Computed values

Compound  Symmetry  System  Theory  Remark  Result
monoclinic SnSSe  C2/m, no. 12  2D form, 2 layers  rVV10  -  hole mass (harmonic mean over directions) 0.366 m_e
LaMn12  I4/mmm  neutral Mn vacancy (12-fold site), 26-atom cell  PBEsol  doubtful: the cells may be in different spin or electronic states, so their differences needn't come from the stated change  spin polarisation near the Fermi level 0.70 %; net spin moment of the cell 2.575 μB; largest spin moment on one atom 1.513 μB
rhombohedral RuPt2Au  R-3m, no. 166  (11-20) facet, 6.9 Å film  PET-OMAD-S (machine-learned potential)  -  surface energy 2.11 J/m²
trigonal Sr3P2  P-3m1, no. 164  (10-10) facet, 8.8 Å film  PBEsol  -  surface energy 1.06 J/m²
orthorhombic CuPSe  Pnma, no. 62  (001) facet, 10.7 Å film  PBEsol  -  density of states within about 0.2 eV of the Fermi level 0.475 states/eV per atom
monoclinic ordered Ga0.7Al0.3  C2/m, no. 12  (110) facet, 15.3 Å film  HSE06  -  calculated band gap 0.00 eV
tetragonal RuRh3  I4/mmm, no. 139  neutral Ru-site vacancy (V_Ru), 32-atom cell, Rh-rich  MS0  doubtful: it includes the strain energy of another functional's geometry  formation energy 2.06 eV
LaNiSb  P63/mmc  (11-20) surface, 4.4 Å film  HSE06  -  calculated smallest direct gap 0.727 eV
monoclinic NiPt  C2/m, no. 12  Ag replacing Ni (Ag_Ni) (next to 4 Ni and 8 Pt), 1 in 16  HISS  doubtful: the cells may be in different spin or electronic states, so their differences needn't come from the stated change  density of states within about 0.4 eV of the Fermi level 0.317 states/eV per atom; spin polarisation near the Fermi level -22.47 %; net spin moment of the cell 19.05 μB; largest spin moment on one atom 1.433 μB
monoclinic YGe  C2/c, no. 15  neutral C interstitial (C_i), 32-atom cell  SCAN+rVV10  -  density of states within about 0.4 eV of the Fermi level 0.526 states/eV per atom
tetragonal KAuC2  P4/mmm, no. 123  (110) facet, 12.0 Å film  HSE12  -  ionization potential 5.79 eV
Pd8Te  I4/mmm  (100) surface, 8.3 Å film  HSE06  -  work function 4.88 eV
tetragonal Ti2Ge  I4/mmm, no. 139  (001) facet, 14.3 Å film  LDA  -  density of states within about 0.2 eV of the Fermi level 1.212 states/eV per atom
hexagonal Mg3Ir2RhIn3  P-62m, no. 189  (10-10) facet, 19.9 Å film  r2SCAN+SOC  -  density of states within about 0.2 eV of the Fermi level 0.422 states/eV per atom
TiTa2Ru6Al3  P-3m1  W substituting for Ta, 25% W  r2SCAN+SOC  -  density of states within about 0.4 eV of the Fermi level 0.333 states/eV per atom
CaAuGa6  P4/mmm  Cu substituting for Au, 1 in 4  HISS  -  density of states within about 0.4 eV of the Fermi level 0.228 states/eV per atom
ZrAgZn2  Fm-3m  (110) surface, 11.3 Å film  r2SCAN+SOC  -  density of states within about 0.2 eV of the Fermi level 0.523 states/eV per atom
Ag2GeS3  Cmc21  -  GW (G0W0@HSE06)  -  onset of strong absorption (10 per μm) 2.807 eV; reflectance at 589 nm 21.95 %; refractive index at 589 nm 2.763; extinction coefficient at 589 nm 0.002; refractive index at 193 nm 2.527; extinction coefficient at 193 nm 1.419
U2Co2Sn  P4/mbm  (100) surface, 10.8 Å film  PBEsol+SOC  -  density of states within about 0.2 eV of the Fermi level 1.963 states/eV per atom; largest spin moment on one atom 1.476 μB; largest orbital moment on one atom, in size 1.756 μB
monoclinic Sc5Al3  C2/m, no. 12  -  r2SCAN  -  lattice constant a 6.130 Å; lattice constant b 6.130 Å; lattice constant c 9.297 Å
trigonal Nb2MoSe4Te2  P3m1, no. 156  -  rVV10  -  formation energy -0.58 eV per atom
orthorhombic Ta6Mo5Co  Immm, no. 71  -  PBEsol  -  calculated band gap 0.00 eV
monoclinic V8Mo4Cr  C2/m, no. 12  (100) facet, 8.5 Å film  HSE03  -  calculated band gap 0.00 eV
tetragonal SrRuGa  P4/nmm, no. 129  (101) facet, 15.1 Å film  r2SCAN  -  work function 3.74 eV
monoclinic RbTlIn2I2Cl2  P2/m, no. 10  -  HSE06  -  elastic Debye temperature 111.4 K
Zr8CO3  C2/m  neutral C interstitial, 36-atom cell  HSE06  -  density of states within about 0.4 eV of the Fermi level 0.338 states/eV per atom
tetragonal Mg2ScZn  I4/mmm, no. 139  (100) facet, 4.5 Å film  LDA  -  density of states within about 0.2 eV of the Fermi level 0.685 states/eV per atom
monoclinic Ga4Al3N3P4  Cm, no. 8  S replacing N (S_N) (next to 4 Al), 1 in 9  PBEsol+D3(BJ)  doubtful: it includes the strain energy of another functional's geometry  substitution energy -0.12 eV
trigonal LiBaInCl6  P312, no. 149  -  PET-MAD-S 1.6 (machine-learned potential)  -  volume 27.9 Å³ per atom
monoclinic VNbO4  P2/c, no. 13  -  LDA  -  net magnetic moment 0.33 μB per atom
trigonal Co2AlSi2  P-3m1, no. 164  Au replacing Al (Au_Al), 1 in 6  SCAN+rVV10  doubtful: it includes the strain energy of another functional's geometry  substitution energy 2.29 eV
orthorhombic ScInZnSe3  Cmcm, no. 63  -  r2SCAN  -  volume 24.9 Å³ per atom